Computed values

SevenNet-l3i5 (machine-learned potential) gives intermetallic Zr3Sc3Ru2Pd4 [#139] (under biaxial strain of +0.8% in the (110) plane) a strain energy of 0.589 meV/atom and a mean in-plane stress σ∥ (positive = tensile) of 0.641 GPa.

r2SCAN predicts that CdGa4P4Se [R3m] (+1% uniaxial strain along [0001], other dimensions held) has a strain energy of 1.128 meV/atom and a uniaxial stress σ (positive in tension) of 1.662 GPa.

rVV10 predicts that TiSn3Te3S5 [#6] has a crystal density of 4.860 g/cm3, an average nearest-neighbour interatomic distance of 2.650 Å, a length of lattice vector a of 6.434 Å, a b-axis lattice constant of 3.689 Å, a c of 13.64 Å and a β (conventional cell) of 92.16 deg.

EAM (force field) gives Ag10PtAu [Fmmm] a lowest optical phonon frequency at Γ (imaginary shown as negative) of 46.04 1/cm.

HSE06 gives barium scandium copper telluride (BaScCuTe3) [#63] a computed band gap of 0.93 eV.

r2SCAN gives Rb2KPdCl4F2 [#12] a crystal density of 3.228 g/cm3, an average nearest-neighbour interatomic distance of 2.421 Å, a length of lattice vector a of 8.654 Å, a b-axis lattice constant of 11.10 Å, a c of 6.461 Å and a β (conventional cell) of 124.6 deg.

r²SCAN+D3(BJ) gives Nb2Ti2CN [Pm] a density of states within about 0.2 eV of the Fermi energy of 0.438 states/eV per atom.

PET-MAD-S 1.6 (machine-learned potential) gives HfNb3C2P2 [#156] a V/N of 14.0 Å³ per atom.